Computed values

| Crystal | Symmetry | System | Method | Relative energy taking the R3 atomic ordering with 68% unlike-species pairs as zero [meV/atom] |
|---|---|---|---|---|
| platinum zinc lead oxide (PtZnPb2O6) | R3 | R3-type order, 40% pairs of dissimilar atoms | MACE-MPA-0 (machine-learned potential) | -4.376 |